DFT results

HSE06@PBE predicts that BAlN2 [No. 29] (-1.5% biaxial strain parallel to (001)) has a calculated smallest direct gap of 6.353 eV.